Calculated properties

compound  system  method  remark  result
InGaZnO₄ with an amorphous structure  O atom (bonded to 2 Ga and 1 Zn; 2.59 Å from the defect) at interstitial H (charge -1; as H on metal; nearest metals In at 1.9 Å, In at 2.2 Å, Ga at 2.6 Å, Ga at 2.6 Å and Zn at 2.8 Å)  r²SCAN  such values missed their lab check; a learned potential made the glass; usually not the lowest form at this charge  ¹⁷O QCC (C_Q) 5.08 MHz; asymmetry parameter of the nuclear quadrupole interaction 0.38
amorphous In-Ga oxide (In:Ga = 3:1)  O atom (bonded to 3 In and 1 Ga; 3.63 Å from the defect) at interstitial H (charge +1; as a hydroxyl; nearest metals In at 2.5 Å, In at 2.6 Å, In at 2.8 Å, In at 2.9 Å and In at 2.9 Å)  HSE06 on r2SCAN geometries  such values missed their lab check; a learned potential made the glass  ¹⁷O QCC (C_Q) 4.06 MHz
amorphous In-Zn oxide (In:Zn = 5:1)  O atom (bonded to 4 In at 2.10 to 2.26 Å), defect-free, quenched sample 2  r²SCAN  such values missed their lab check; a learned potential made the glass; the sign means little, as η is near 1  ¹⁷O QCC (C_Q) 2.05 MHz; asymmetry parameter of the nuclear quadrupole interaction 0.96
amorphous In-Ga-Zn oxide (In:Ga:Zn = 2:1:1)  O atom (bonded to 3 In and 1 Zn; 3.28 Å from the defect) at an O vacancy (charge +2; the missing O was bonded to 2 In and 1 Zn; nearest metals In at 2.5 Å, In at 2.5 Å, Zn at 2.6 Å, Ga at 2.7 Å and Ga at 3.4 Å)  HSE06 on r2SCAN geometries  such values missed their lab check; a learned potential made the glass  ¹⁷O QCC (C_Q) 2.23 MHz
amorphous In-Ga-Zn oxide (In:Ga:Zn = 5:1:6)  O atom (bonded to 1 In and 3 Zn; 2.75 Å from the defect) at interstitial H (charge -1; as H on metal; nearest metals Zn at 1.7 Å, Zn at 1.8 Å, In at 2.6 Å, In at 2.9 Å and Ga at 3.0 Å)  LAK on r2SCAN geometries  such values missed their lab check; a learned potential made the glass; usually not the lowest form at this charge; the sign means little, as η is near 1  ¹⁷O QCC (C_Q) -2.44 MHz
amorphous In-Ga-Zn-O (In:Ga:Zn = 1:1:2)  O atom (bonded to 2 Ga and 1 Zn; 2.87 Å from the defect) at an O vacancy holding one H (charge +1; as H on metal; the missing O was bonded to 2 Ga and 1 Zn; nearest metals Ga at 1.8 Å, Ga at 2.1 Å, Ga at 3.2 Å, Zn at 3.4 Å and Zn at 3.4 Å)  LAK on r2SCAN geometries  such values missed their lab check; a learned potential made the glass; includes a lasting rearrangement of the glass  ¹⁷O QCC (C_Q) -4.30 MHz
amorphous In-Ga-Zn-O (In:Ga:Zn = 1:4:1)  O atom (neighbours Ga at 1.84 Å (which has 4 O), Ga at 1.90 Å (5 O), Ga at 1.91 Å (3 O); 2.96 Å from the defect) at an O vacancy (charge 0; the missing O was bonded to 1 In and 2 Ga; nearest metals Ga at 1.3 Å, Ga at 1.7 Å, In at 2.5 Å, Ga at 3.1 Å and Ga at 3.4 Å)  r²SCAN  such values missed their lab check; a learned potential made the glass; the sign means little, as η is near 1  ¹⁷O QCC (C_Q) 5.35 MHz; asymmetry parameter of the nuclear quadrupole interaction 0.88
amorphous Ga-Zn oxide (Ga:Zn = 1:5)  O atom (bonded to 4 Zn; 3.92 Å from the defect) at an O vacancy (charge +2; the missing O was bonded to 4 Zn; nearest metals Zn at 2.3 Å, Zn at 2.7 Å, Zn at 2.8 Å, Zn at 3.4 Å and Zn at 3.7 Å)  HSE06 on r2SCAN geometries  such values missed their lab check; a learned potential made the glass  ¹⁷O QCC (C_Q) -1.71 MHz
amorphous In-Ga-Zn-O (In:Ga:Zn = 4:1:1)  O atom (bonded to 3 In at 2.05 to 2.16 Å), undefected host, quenched structure no. 2  r²SCAN  such values missed their lab check; a learned potential made the glass; the sign means little, as η is near 1  ¹⁷O QCC (C_Q) -4.29 MHz; asymmetry parameter of the nuclear quadrupole interaction 0.96
Ga₂O₃ with an amorphous structure  O atom (bonded to 3 Ga; 3.68 Å from the defect) at an O vacancy (charge +2; the missing O was bonded to 3 Ga; nearest metals Ga at 2.4 Å, Ga at 2.5 Å, Ga at 2.6 Å, Ga at 3.5 Å and Ga at 3.5 Å)  HSE06 on r2SCAN geometries  such values missed their lab check; a learned potential made the glass; includes a lasting rearrangement of the glass  ¹⁷O QCC (C_Q) 3.89 MHz
amorphous In-Ga-Zn oxide (In:Ga:Zn = 1:3:2)  O atom (bonded to 2 Ga and 1 Zn; 3.02 Å from the defect) at an O vacancy holding two H (charge +2; as one H on metal and a hydroxyl; the missing O was bonded to 2 Ga and 1 Zn; nearest metals Ga at 1.9 Å, Ga at 2.0 Å, Zn at 2.9 Å, Ga at 3.3 Å and Ga at 3.3 Å)  LAK on r2SCAN geometries  such values missed their lab check; a learned potential made the glass  ¹⁷O QCC (C_Q) 4.93 MHz
indium gallium oxide (amorphous, 2 In per 1 Ga)  O atom (bonded to 3 In and 1 Ga; 3.91 Å from the defect) at interstitial H (charge -1; as a hydroxyl; nearest metals In at 2.4 Å, In at 2.6 Å, In at 2.7 Å, In at 2.8 Å and Ga at 3.1 Å)  HSE06 on r2SCAN geometries  such values missed their lab check; a learned potential made the glass; metals trap two of the electrons, and in HSE06 such forms are almost never as stable as charge +1; the sign means little, as η is near 1  ¹⁷O QCC (C_Q) -1.17 MHz
amorphous In-Ga-Zn oxide (In:Ga:Zn = 10:1:1)  O atom (bonded to 3 In and 1 Zn; 3.06 Å from the defect) at an O vacancy holding two H (charge 0; as two H on metals; the missing O was bonded to 4 In; nearest metals In at 2.1 Å, In at 2.2 Å, In at 2.3 Å, In at 2.3 Å and In at 3.4 Å)  LAK on r2SCAN geometries  such values missed their lab check; a learned potential made the glass  ¹⁷O QCC (C_Q) 2.33 MHz
amorphous In-Ga-Zn-O (In:Ga:Zn = 1:2:1)  O atom (bonded to 3 Ga; 3.32 Å from the defect) at an O vacancy holding two H (charge 0; as two H on metals; the missing O was bonded to 3 In; nearest metals In at 2.1 Å, In at 2.1 Å, In at 2.1 Å, Ga at 3.2 Å and Zn at 3.7 Å)  r²SCAN  such values missed their lab check; a learned potential made the glass  ¹⁷O QCC (C_Q) 6.27 MHz; asymmetry parameter of the nuclear quadrupole interaction 0.25
amorphous In-Ga-Zn-O (In:Ga:Zn = 1:1:4)  O atom (of a hydroxyl; neighbours In at 2.27 Å (which has 6 O), In at 2.32 Å (6 O), In at 2.44 Å (5 O); H at 1.004 Å; 1.0 Å from the defect) at interstitial H (charge -1; as a hydroxyl; nearest metals Ga at 2.5 Å, In at 2.5 Å, In at 2.6 Å, In at 2.7 Å and Zn at 2.8 Å)  HSE06 on r2SCAN geometries  such values missed their lab check; a learned potential made the glass; it may ionize in a larger cell; metals trap two of the electrons, and in HSE06 such forms are almost never as stable as charge +1; includes a lasting rearrangement of the glass  ¹⁷O QCC (C_Q) -3.43 MHz; asymmetry parameter of the nuclear quadrupole interaction 0.56
indium zinc oxide (amorphous, 1 In per 3 Zn)  O atom (bonded to 4 Zn; 2.93 Å from the defect) at interstitial H (charge -1; as H on metal; nearest metals Zn at 1.7 Å, Zn at 1.7 Å, Zn at 2.5 Å, Zn at 2.7 Å and Zn at 2.8 Å)  HSE06 on r2SCAN geometries  such values missed their lab check; a learned potential made the glass; usually not the lowest form at this charge  ¹⁷O QCC (C_Q) -2.49 MHz